r2SCAN on r2SCAN+rVV10 geometries run on a-SiO2 (4.1 OH/nm²), C atom (in C9H24HfN3; bonded to 2 H, N and C; one of 3 alike) of the adsorbed product of the step O-H* + Hf(NEtMe)4 → O-Hf(NEtMe)3* + HNEtMe, at a coverage of 0.69/nm² (remark: one small patch, and a learned potential made the glass; the surface is metastable, as it has a lower form; the product may have lower forms) finished: Bader charge on C in the ground state = 0.41 e, atoms-in-molecules (AIM) charge on C with the core vacancy present and its charge counted = -0.74 e, ΔN_Bader of the adsorbate (core-hole state minus ground state, overestimates charge transfer) = 0.07, range of initial-state C 1s core-level shifts among like atoms (max − min) = 0.25 eV
r2SCAN on r2SCAN+rVV10 geometries run on clean Ru(0001), C atom (bonded to H and 2 C, and to Ru of the surface; C-C 1.44 Å, C-surface Ru 2.59 Å) of intact adsorbed PhSH, at a coverage of 0.99/nm² (remark: at best metastable, as a reacted form is lower) finished: Bader charge on C in the ground state = -0.15 e, atoms-in-molecules (AIM) charge on C with the core vacancy present and its charge counted = -1.19 e, ΔN_Bader of the adsorbate (core-hole state minus ground state, overestimates charge transfer) = 0.88
r2SCAN on r2SCAN+rVV10 geometries run on bare Ir(111), C atom (bonded to 3 H and C; one of 2 alike) of intact adsorbed AlMe2(OiPr), coverage 0.98 per nm² (remark: partly dissociated, with a bond stretched by over 18%) finished: Bader charge on C in the ground state = -0.01 e, atoms-in-molecules (AIM) charge on C with the core vacancy present and its charge counted = -1.10 e, ΔN_Bader of the adsorbate (core-hole state minus ground state, overestimates charge transfer) = 0.40, range of initial-state C 1s core-level shifts among like atoms (max − min) = 0.08 eV
r2SCAN on r2SCAN+rVV10 geometries run on clean Mo(110), C atom (in CO; bonded to O, and to 3 Mo of the surface) of reacted CO2 (split into O (on Mo) and CO (on Mo)), at a coverage of 0.89/nm² (remark: other products may be lower) finished: Bader charge on C in the ground state = 0.19 e, atoms-in-molecules (AIM) charge on C with the core vacancy present and its charge counted = -0.43 e, ΔN_Bader of the adsorbate (core-hole state minus ground state, overestimates charge transfer) = 1.10
r2SCAN on r2SCAN+rVV10 geometries run on a-HfO2 (6.7 OH/nm²), C atom (bonded to H, 2 C and Hf; one of 5 alike) of intact adsorbed HfCp(NMe2)3, at a coverage of 0.84/nm² (remark: one small patch, and a learned potential made the glass; at best metastable, as a reacted form is lower; a bond of the surface opens) finished: Bader charge on C in the ground state = -0.22 e, atoms-in-molecules (AIM) charge on C with the core vacancy present and its charge counted = -1.28 e, ΔN_Bader of the adsorbate (core-hole state minus ground state, overestimates charge transfer) = 0.11, range of initial-state C 1s core-level shifts among like atoms (max − min) = 0.10 eV
r2SCAN on r2SCAN+rVV10 geometries run on H-capped Si(110) with H bonded 1:1 to the top-layer Si atoms, C atom (in C3H9Si; bonded to 3 H and Si; one of 3 alike) of the adsorbed product of the step Si-H* + SiMe3(NMe2) → Si-SiMe3* + HNMe2, at a coverage of 0.80/nm² (remark: the product may have lower forms) finished: Bader charge on C in the ground state = -0.72 e, atoms-in-molecules (AIM) charge on C with the core vacancy present and its charge counted = -1.41 e, ΔN_Bader of the adsorbate (core-hole state minus ground state, overestimates charge transfer) = 0.45